According to r²SCAN+rVV10, the band of the O-H stretch of OH bonded to Hf (the 3rd highest in wavenumber of 3 such; one mode per cell) at the reacting site after the step O-Hf(C5H5)(OH)2* + H2O → O-Hf(OH)3* + CpH (earlier: HfCp(NMe2)3 binds at O-H and loses NMe2 as HNMe2, then H2O replaces the grafted group's NMe2 with OH, releasing HNMe2 (twice)) on Q³ α-cristobalite SiO2(101) surface (4.9 SiOH nm⁻²) (1.6 nm² cell) (remark: the product may have lower forms) has an average interatomic distance in the bonds that stretch of 0.962 Å and an interatomic force constant along the bond axis, from the Cartesian Hessian of 49.8 eV/Å².
According to rev-vdW-DF2, the band of the Si-N stretch of NH2 bonded to Si (mixed with the antisymmetric Si-N stretch of NH bonded to two Si; 3 modes per cell) at the reacting site after the step N-H* + N-Hf(NH2)3* → (N)2Hf(NH2)2* + NH3 (earlier: HfCl4 binds at N-H and loses Cl as HCl, then NH3 replaces the grafted group's Cl with NH2, releasing HCl (three times)) on β-phase Si3N4 (0001) surface with areal densities of 6.0 NH2/nm² and 6.0 NH/nm² (1.5 nm² cell) (remark: the product may have lower forms) has an average interatomic distance in the bonds that stretch of 1.731 Å.